Cs2MoCl4I2 (I4/mmm), neutral Cl vacancy, 36-atom cell by LC-ωPBE -> net spin moment of the cell 9 μB, largest spin moment on one atom 2.011 μB
CsCuC2 (P4_2/mmc), N(C), 1 in 16 by r²SCAN+D3(BJ)-ATM (remark: doubtful) -> net spin moment of the cell 0.259 μB, largest spin moment on one atom 0.013 μB
YBiO2F2 (P-4m2), v(Y) (q = 0), 24-atom cell by r2SCAN -> net spin moment of the cell 1 μB, largest spin moment on one atom 0.208 μB
alpha-cristobalite SiO2 (P4_12_12), Nb(Si), 6.25% Nb by r²SCAN+D3(BJ) -> net spin moment of the cell 1 μB, largest spin moment on one atom 0.512 μB
BaSi4O9 (P-6c2), Bi(Si) (6-fold site), 1 in 8 by r2SCAN -> net spin moment of the cell 0.997 μB, largest spin moment on one atom 0.217 μB, median energy of the optical transitions 11.33 eV
CoB2SnO6 (R-3), Bi(Sn), 1 in 4 by HLE17 (remark: doubtful: the moment doesn't fit the electron count, so bands are partly filled on this k-mesh) -> net spin moment of the cell 11.59 μB, largest spin moment on one atom 2.695 μB
α-UO3 (P-3m1), Cl(O) (2-fold site), 1 in 27 by LDA+U -> net spin moment of the cell 1 μB, largest spin moment on one atom 1.040 μB
Ga4Al3N7 (R3m), C(N) (site 7 of 7), 4.76% C by HSE06 (remark: doubtful: the moment doesn't fit the electron count, so bands are partly filled on this k-mesh) -> net spin moment of the cell 0.556 μB, largest spin moment on one atom 0.160 μB
Rb2CuF5 (P4/mmm), neutral Cu vacancy, 32-atom cell by PBEsol (remark: doubtful: the moment doesn't fit the electron count, so bands are partly filled on this k-mesh) -> net spin moment of the cell 1.514 μB, largest spin moment on one atom 0.934 μB
FeBi2HfO6 (P2_1/c), Pb(Bi), 1 in 8 by HSE06 -> net spin moment of the cell 17 μB, largest spin moment on one atom 4.168 μB
AgZn2GaSe4 (Pm), Ge substituting for Ga, 1 in 4 by PBEsol -> net spin moment of the cell 0.913 μB, largest spin moment on one atom 0.131 μB
gurimite (Ba3V2O8), Te(V), 12.5% Te by r2SCAN -> net spin moment of the cell 1 μB, largest spin moment on one atom 0.211 μB
In4Al3P2As5 (P1), v(P) (q = 0) (next to 3 Al and 1 In), 28-atom cell by r2SCAN (remark: doubtful) -> net spin moment of the cell 0.333 μB, largest spin moment on one atom 0.042 μB
CrVO4-type InPO4 (Cmcm), Ge(In), 1 in 6 by WC -> net spin moment of the cell 0.916 μB, largest spin moment on one atom 0.312 μB
HfTi2SnS8 (P3m1), v(S) (q = 0) (site 6 of 8), 36-atom cell by rVV10 -> net spin moment of the cell 1.998 μB, largest spin moment on one atom 0.473 μB
Bi4Ge3O12 (I-43d), Ag(Ge), 1 in 6 by PBEsol -> net spin moment of the cell 1 μB, largest spin moment on one atom 0.083 μB
GaAl3P3As (Pm), Al(P) (q = 0) (next to 3 Al and 1 Ga), 32-atom cell by WC (remark: doubtful: the moment doesn't fit the electron count, so bands are partly filled on this k-mesh) -> net spin moment of the cell 1.488 μB, largest spin moment on one atom 0.464 μB
AuCoS2 (R-3m), Mn(Co), 1 in 7 by vdW-DF (remark: doubtful: the moment doesn't fit the electron count, so bands are partly filled on this k-mesh) -> net spin moment of the cell 3.556 μB, largest spin moment on one atom 3.334 μB
Cs3ReO4 (Imm2), As substituting for O (5-fold site), 25% As by r2SCAN -> net spin moment of the cell 1 μB, largest spin moment on one atom 0.678 μB
InGa6P4As3 (Cm), v(P) (q = 0) (site 2 of 4), 42-atom cell by PBEsol (remark: doubtful) -> net spin moment of the cell 0.373 μB, largest spin moment on one atom 0.035 μB
SrSnF6 (R-3), Ga substituting for Sn, 1 in 4 by r2SCAN -> net spin moment of the cell 1 μB, largest spin moment on one atom 0.162 μB
Cs2TlRhCl6 (Fm-3m), Te(Cl), 1 in 24 by r2SCAN -> net spin moment of the cell 1 μB, largest spin moment on one atom 0.376 μB
CdSnO3 (Pnma), vanadium at the tin position, 1 in 8 by vdW-DF-cx -> net spin moment of the cell 0.926 μB, largest spin moment on one atom 0.875 μB
CaLa2CrO6 (R-3), Cl substituting for O, 1 in 18 by HSE06 -> net spin moment of the cell 7 μB, largest spin moment on one atom 2.479 μB